Computed values

Formula	Space group	System	Method	Result
malayaite (CaSnSiO5)	-	-	Boltzmann equation in the hybrid HSE06	mean fractional phonon linewidth ⟨Γ/ω⟩ at T = 300 K from HSE06 10.5 %
Na3Cu2FeO6	C2/m, No. 12	temperature: 300	Boltzmann equation in the hybrid HSE06	mean fractional phonon linewidth ⟨Γ/ω⟩ at T = 300 K from HSE06 1.5 %; wave-like tunneling fraction of κL at 300 K from the Boltzmann transport equation with HSE06 4.62 %